Calculated properties

crystal & theory & remark & thermodynamic threshold (T = 0 K) [eV] \\
\hline
gas-phase dissociative ionization e⁻ + Si(NMe2)(OMe)3 → Si(NMe2)(OMe)2⁺ + OCH3 + 2 e⁻ & ωB97M-V//ωB97X-D3(BJ) & not checked against measurements & 10.80 \\
gas-phase ion-pair formation e⁻ + CoCl2(NHMe2) → CoCl(NHMe2)⁺ + Cl⁻ + e⁻ & ωB97M-V//ωB97X-D3(BJ) & not checked against measurements & 7.29 \\
electron-impact ion-pair formation from gas-phase Ta(SH) giving Ta⁺ + SH⁻ & PBE0-D3(BJ)//ωB97X-D3(BJ) & not checked against measurements; a ground state's spin is unsure; an atom's spin-orbit lowering may be too small & 8.62 \\
gas-phase ion-pair formation e⁻ + Mo(NtBu)2(OH)2 → Mo(NtBu)(OH)2⁻ + NtBu⁺ (rearranged) + e⁻ & ωB97M-V//ωB97X-D3(BJ) & not checked against measurements & 9.45 \\
gas-phase dissociative electron attachment e⁻ + MoMeF → MoF⁻ + CH3 & B2GP-PLYP-D3(BJ)//ωB97X-D3(BJ) & not checked against measurements; a ground state's spin is unsure & 1.65 \\
electron-impact ion-pair formation from gas-phase SnH(NH2) yielding SnH⁺ and NH2⁻ & B2GP-PLYP-D3(BJ)//ωB97X-D3(BJ) & not checked against measurements & 9.81 \\
dissociative electron attachment to gas-phase ReO3H yielding ReO3⁻ + H & r²SCAN-D4//ωB97X-D3(BJ) & not checked against measurements & 0.22 \\
gas-phase ion-pair formation e⁻ + SiMeF2 → SiF2⁻ + CH3⁺ + e⁻ & r²SCAN-D4//ωB97X-D3(BJ) & not checked against measurements & 11.59 \\
gas-phase ion-pair formation e⁻ + GeF4(PMe3) → GeF4⁻ + PMe3⁺ + e⁻ & PBE0-D3(BJ)//ωB97X-D3(BJ) & not checked against measurements & 7.03 \\
the gas-phase dissociative electron attachment e⁻ + ScH(OMe)2 → Sc(OMe)2⁻ + H & r²SCAN-D4//ωB97X-D3(BJ) & not checked against measurements & 2.47 \\
neutral loss of H2O on electron ionization of gaseous HfCl4(OH2) (products: HfCl4⁺ + H2O + 2 e⁻) & B2GP-PLYP-D3(BJ)//ωB97X-D3(BJ) & not checked against measurements & 12.05 \\
ion-pair production in the gas phase (e + SnCl2I2 → SnCl2I⁺ + I⁻ + e) & CCSD(T)//ωB97X-D3(BJ) & not checked against measurements & 7.66 \\